HSE predicts that ZrV<sub>7</sub>C<sub>4</sub>S<sub>4</sub> [Cmc2<sub>1</sub>, No. 36] (pair in the far arrangement) has a D(E) averaged from about 0.4 eV below to about 0.4 eV above E<sub>F</sub> of 0.414 states/eV per atom.

In the lab, SnBr2 (P63/m) shows a = 12.282, c = 4.357 Å (hexagonal, single crystal, X-ray diffraction). In the lab, SnBr2 (Pnma) shows a density of 4.923 g/cm³. r²SCAN predicts that SnBr<sub>2</sub> (tin(II) bromide) [P6<sub>3</sub>/m, No. 176] has a length of lattice vector a of 12.77 angstrom, a c of 4.339 angstrom, a ρ of 4.526 g/cm3, an average nearest-neighbor distance of 2.796 angstrom and a closest atom–atom distance of 2.772 angstrom.

HSE gives the (10-10) face of Fe<sub>7</sub>GaAl<sub>4</sub> [P-3m1, No. 164] (7.0 Å thick film) (remark: doubtful: the cells may differ in a second way, such as a distortion that only some of them made, so their differences needn't come from the stated change) a total magnetic moment per atom of 1.56 μB per atom.

SevenNet-l3i5 (machine-learned potential) gives Cs3K2AgSb2 [R-3m] a ΔE<sub>f</sub> of -0.41 eV/atom.

LDA predicts that the (100) surface of CaCo2B2N [I4/mmm] (3.4 Å film) has a total magnetic moment per atom of 0.29 μB per atom.

GGA-PBEsol gives Nb<sub>6</sub>CN<sub>2</sub> [P-31m, No. 162] a c<sub>33</sub> of 440.4 GPa, a c<sub>44</sub> of 141.0 GPa, a polycrystalline Poisson's ratio ν (Hill average) of 0.296, a longitudinal sound velocity v<sub>l</sub> (polycrystalline) of 7.313 km/s, a transverse elastic wave velocity in the polycrystal of 3.937 km/s and a Debye temperature from elastic constants of 551.2 K.

HSE predicts that a Sn-for-Ga substitution (Sn<sub>Ga</sub>) (site 2 of 5) in In<sub>2</sub>Ga<sub>5</sub>As<sub>2</sub>Sb<sub>5</sub> [P1, No. 1] (site fraction 1/10) has a computed energy gap between occupied and unoccupied states of 0.000 eV.

HSE predicts that Rb<sub>3</sub>NaBe<sub>2</sub>F<sub>8</sub> [P-3m1, No. 164] has a computed width of the largest electronic gap close to E<sub>F</sub> of 9.088 eV and a computed energy gap between occupied and unoccupied states of 9.088 eV.

GGA-PBEsol predicts that Zr<sub>3</sub>MoZn<sub>2</sub> [Cmmm, No. 65] has a ΔE<sub>f</sub> of -0.22 eV/atom.

GGA-PBEsol gives Cu2CdGeSTe3 [Cm] a cell volume per atom of 25.6 Å³ per atom.

r²SCAN gives neutral antisite Sb on the Pd sublattice (Sb<sub>Pd</sub>) (site 2 of 3) in Pd<sub>5</sub>Cu<sub>2</sub>Sb [Fmmm, No. 69] (32-atom simulation cell, with respect to the elemental phases) a formation enthalpy of 0.52 eV.

HSE gives PtGaSi [P4/nmm, No. 129] a D(E) averaged from about 0.4 eV below to about 0.4 eV above E<sub>F</sub> of 0.288 states/eV per atom.

GGA-PBEsol predicts that Al2BPAs2 [P3m1] has a length of lattice vector a of 3.737 angstrom, a c of 9.401 angstrom, a ρ of 3.587 g/cm3, an average nearest-neighbor distance of 2.246 angstrom and a closest atom–atom distance of 2.068 angstrom.

HSE predicts that Mo<sub>2</sub>TaNbAs<sub>6</sub> [Cm, No. 8] has a computed E<sub>gap</sub> of 0.00 eV.

r²SCAN gives the (11-20) face of Ta<sub>2</sub>VC<sub>2</sub> [R-3m, No. 166] (4.6 Å thick film) a D(E) averaged from about 0.2 eV below to about 0.2 eV above E<sub>F</sub> of 0.735 states/eV per atom.

WC predicts that a neutral Rb vacancy (V<sub>Rb</sub>) in RbBrCl<sub>2</sub> [R-3m, No. 166] (simulation box of 48 atoms) has a computed width of the largest electronic gap close to E<sub>F</sub> of 2.085 eV and a computed energy gap between occupied and unoccupied states of 0.000 eV.